DFT results

When the reaction TiCpCl3(g) + 2 SiCl4(g) + 13 H2(g) → TiSi2(s) + 5 CH4(g) + 11 HCl(g) is calculated with RPBE//rev-vdW-DF2 (remark: this method missed its lab check, putting depositions too far uphill), the reaction energy from total electronic energies is 1.84 eV, the ΔG_rxn (200 °C, each gas at 1 bar) is 2.16 eV, the ΔG_rxn (300 °C, each gas at 1 bar) is 2.00 eV and the ΔG_rxn (400 °C, each gas at 1 bar) is 1.86 eV.
We ran HISS on Sn-site Mn (MnSn) in cassiterite (tin dioxide) (net magnetization 4 μB (q = +1), 3 μB (q = 0)) and found that its configuration-coordinate difference ΔQ between the q = +1 and q = 0 equilibrium geometries is 3.07 amu^½ Å and its maximum ionic displacement between the +1 and 0 charge states is 0.18 Å.
We ran DD-PBE0 on HSE06 geometries on Mg on Al's site next to interstitial Cu in alpha-Al2O3 in R-3c (charge +1, spin 1/2, about C1 symmetry, nucleus: O with 4 Al at 1.91 to 2.11 Å and 1 Cu at 1.96 Å, 1.96 Å from the atom with the most spin) and found that its isotropic hyperfine parameter a for ¹⁷O is -31.5 MHz, its electron–nuclear dipolar coupling constant T for ¹⁷O (A∥ = A_iso + 2T) is -12.1 MHz, its ¹⁷O quadrupole coupling constant is 2.05 MHz and its site spin magnetisation (Voronoi-cell integration) is 0.060 electrons.
We ran PBEsol on a single Ir adatom on one layer of pseudomorphic Cu on Ir(111) (remark: not checked against measurements; it's partly embedded in the top layer; the added element's arrangement is assumed) and found that its Ed (hopping, easiest direction) is 0.720 eV and its energy barrier for the exchange mechanism with a surface atom is 0.200 eV.
We ran HSE06 on a vacancy on an O site near the interface of nitrided SiO2 with Si(001) (site with 2 bonded Si neighbours, 0.9 Å into Si from interface 1) (remark: one site in one model) and found that its total spin magnetisation in charge state 0 is 0.00 μB and its shortest Si···Si separation across the vacancy, charge state 0 is 2.54 Å.
We ran r²SCAN+rVV10 on a gain peak (mostly the C-H stretch of CH3 bonded to two Rh; the higher in wavenumber of 2 such) in the infrared difference spectrum (after less before, reacting groups only, field normal to the surface, 20 cm-1 line width) of the step AlMe3 → AlMe2* + Me* on bare (111)-oriented Rh (1.0 nm² supercell) (remark: such values missed their lab check in r2SCAN+rVV10; the product may have lower forms) and found that its ν̃_harm is 2987 1/cm.
We ran DD-PBE0 on an interstitial O2 molecule in amorphous In-Ga-Zn oxide (In:Ga:Zn = 2:1:3) (at a site beside a void where it rests at charge 0 as a triplet O2 molecule, with O bonded to Zn at 2.36 Å, Zn at 2.43 Å, and O bonded to Zn at 2.20 Å, Fermi level at the conduction band minimum, against O2 gas) (remark: a learned potential made the glass; not checked against measurements, and a related check on crystals missed; without dispersion; one site in one model; includes a lasting rearrangement of the glass) and found that its formation energy in charge state -2 is -0.34 eV.
We ran r²SCAN on a Ga atom (bonded to 4 O at 1.83 to 1.84 Å) in a-GaZnO (Ga:Zn = 2:1) (defect-free, melt-quenched sample 8) (remark: such values missed their lab check; a learned potential made the glass) and found that its C_Q(⁷¹Ga) is -5.3 MHz and its electric field gradient asymmetry parameter is 0.85.